| formula | space group | theory | result |
|---|---|---|---|
| Ni3Sb(PO4)4 | Pm | r2SCAN+U | number of electrons in occupied 3p states per P atom 1.1; normalized first moment of the occupied P 3p projected density of states about EF -5.93 eV; number of electrons in occupied 2p states per O atom 5.0; normalized first moment of the occupied O 2p projected density of states about EF -3.93 eV |
| C10H28ClN5O11S | C2 | r2SCAN+rVV10 | EFG Vzz (S) 1.10 ×10²¹ V/m²; ηQ(S) 0.84; magnitude of the S quadrupole coupling constant 1.85 MHz; highest NQR transition frequency for S 1.03 MHz; EFG Vzz (Cl) 2.33 ×10²¹ V/m²; ηQ(Cl) 0.11 |
| CsAlP2Se2S5 | C2 | r2SCAN + SOC | r2SCAN band gap with spin-orbit coupling 2.39 eV |
| Ti2WPd | P4/mmm | r2SCAN | nearest-neighbour Ti–Pd distance 2.72 Å; nearest-neighbour Ti–W distance 2.72 Å |